Q: What does r2SCAN give for NbVNi6 (space group Pmm2, No. 25)?
A: The mean Bader basin volume (Nb) is 12.1 Å³, the mean Bader basin volume (V) is 9.3 Å³ and the mean Bader basin volume (Ni) is 11.7 Å³.

Task: estimate the r2SCAN result for Zr6MoIn5 (space group P2/m, No. 10).
Answer: interband ε2 (3 eV) 16 and interband ε2 (5 eV) 9.8

Task: estimate the r2SCAN result for La4Ga2P (space group C2/m).
Answer: field gradient Vzz (Ga) 2.93 ×10²¹ V/m², field gradient's asymmetry (Ga) 0.35, quadrupole coupling size (Ga) 12.1 MHz, highest NQR line (Ga) 6.17 MHz, field gradient Vzz (P) 0.99 ×10²¹ V/m² and field gradient's asymmetry (P) 0.36

Q: What does r2SCAN give for ZnSO4 (space group I-4, No. 82)?
A: The quadrupole coupling size (S) is 0.740 MHz, the highest NQR line (S) is 0.370 MHz, the field gradient Vzz (O) is 14.3 ×10²¹ V/m², the field gradient's asymmetry (O) is 0.25, the quadrupole coupling size (O) is 8.83 MHz and the highest NQR line (O) is 2.62 MHz.

Task: estimate the r2SCAN result for ScCu5Al7 (space group Imm2, No. 44).
Answer: mean Bader basin volume (Sc) 12.0 Å³, mean Bader basin volume (Cu) 18.0 Å³ and mean Bader basin volume (Al) 11.8 Å³

Q: What does r2SCAN give for Li4CrNbTe2O12 (space group P1, No. 1)?
A: The electron mass (at 18° from a) is 0.73 m_e, the electron mass (at 17° from b) is 0.79 m_e and the electron mass (at 11° from the normal to the ab plane) is 2.0 m_e.

Q: What does r2SCAN give for YPt4Al3 (space group R-3m)?
A: The shear modulus is 68.6 GPa, the Young's modulus is 178 GPa, the Poisson ratio is 0.30, the density is 11.8 g/cm³, the hydrostatic bulk modulus is 142 GPa and the universal anisotropy index is 0.29.

Q: What does r2SCAN give for La3Hg2 (space group I4/mmm)?
A: The net magnetic moment is 0.31 μB/atom.